Simulation summary

crystal & symmetry & method & remark & highest magnetic moment on any atom [μB] & magnetisation μ_0M [T] & unsigned degree of spin polarisation at E_F [%] \\
\hline
orthorhombic Ga3RhY4 & Pmm2, No. 25 & r2SCAN meta-GGA & the magnetic order is undecided & 0.09 & 0.05 & 11 \\
rhombohedral BI12Zr6 & R-3, No. 148 & r2SCAN+rVV10 & the magnetic order is undecided & 0.05 & 0.02 & 0.00 \\